First-principles data

When Si–C bond cleavage by aqueous HF2⁻ in the low-k organosilicate cluster model Si(OH)3-CH3 (with 2 extra explicit water molecules and 1 M etchant, via an associative route) is calculated with ωB97M-V/SMD//B3LYP-D4 (remark: this method missed its lab check), the gas-phase electronic energy term in the Gibbs free energy barrier ΔG‡ at 25 °C is 51.8 kJ mol⁻¹, the ΔΔG‡_solv (continuum model, 25 °C) is 42.5 kJ mol⁻¹, the ZPE contribution to ΔG‡ at 25 °C is 4.8 kJ mol⁻¹, the thermal enthalpy correction to ΔG‡ (excluding ZPE) at 25 °C is -0.1 kJ mol⁻¹ and the activation entropy term −TΔS‡ at 25 °C is 50.5 kJ mol⁻¹. When Si-Si scission by F⁻(aq) (Si model cluster: Si(SiH3)(OH)2-SiH3) (with 2 extra explicit water molecules and 1 M etchant, via an associative route) is calculated with ωB97M-V/SMD//B3LYP-D4 (remark: this method missed its lab check), the gas-phase electronic energy term in the Gibbs free energy barrier ΔG‡ at 25 °C is -128.8 kJ mol⁻¹, the ΔΔG‡_solv (continuum model, 25 °C) is 95.0 kJ mol⁻¹, the ZPE contribution to ΔG‡ at 25 °C is 10.4 kJ mol⁻¹, the thermal enthalpy correction to ΔG‡ (excluding ZPE) at 25 °C is -1.6 kJ mol⁻¹ and the activation entropy term −TΔS‡ at 25 °C is 53.5 kJ mol⁻¹. When aqueous-phase Si–Si bond scission by water (aided by NH3) in the SiF3-SiH3 cluster model of Si (with 3 extra explicit water molecules and 1 M etchant, via an associative route) is calculated with ωB97M-V/SMD//B3LYP-D4 (remark: this method missed its lab check), the gas-phase electronic energy term in the Gibbs free energy barrier ΔG‡ at 25 °C is 69.1 kJ mol⁻¹, the ΔΔG‡_solv (continuum model, 25 °C) is 17.6 kJ mol⁻¹, the ZPE contribution to ΔG‡ at 25 °C is -9.6 kJ mol⁻¹, the thermal enthalpy correction to ΔG‡ (excluding ZPE) at 25 °C is 0.3 kJ mol⁻¹ and the activation entropy term −TΔS‡ at 25 °C is -2.9 kJ mol⁻¹. We ran ωB97M-V/SMD//B3LYP-D4 on Si(GeH3)2(OH)–GeH3 + H2O (aqueous Si–Ge cleavage assisted by NH3, SiGe cluster model) (3 additional explicit water molecules, 1 M etchant, direct pathway without adduct formation) (remark: this method missed its lab check; ωB97M-V's barriers for Ge and SiGe are far above those from measured etch rates) and found that its gas-phase electronic energy term in the Gibbs free energy barrier ΔG‡ at 25 °C is -3.2 kJ mol⁻¹, its ΔΔG‡_solv (continuum model, 25 °C) is 5.5 kJ mol⁻¹, its ZPE contribution to ΔG‡ at 25 °C is -1.4 kJ mol⁻¹, its thermal enthalpy correction to ΔG‡ (excluding ZPE) at 25 °C is -0.2 kJ mol⁻¹ and its activation entropy term −TΔS‡ at 25 °C is 55.8 kJ mol⁻¹. When the aqueous cleavage of the Si-H bond of Si(SiH3)3-H (a cluster model of silicon) by F⁻ (4 further explicit waters, etchant at 1 mol/L, associative path) is calculated with ωB97M-V/SMD//B3LYP-D4 (remark: this method missed its lab check), the gas-phase electronic energy term in the Gibbs free energy barrier ΔG‡ at 25 °C is 60.4 kJ mol⁻¹, the ΔΔG‡_solv (continuum model, 25 °C) is 19.9 kJ mol⁻¹, the ZPE contribution to ΔG‡ at 25 °C is -6.7 kJ mol⁻¹, the thermal enthalpy correction to ΔG‡ (excluding ZPE) at 25 °C is 4.7 kJ mol⁻¹ and the activation entropy term −TΔS‡ at 25 °C is 43.1 kJ mol⁻¹.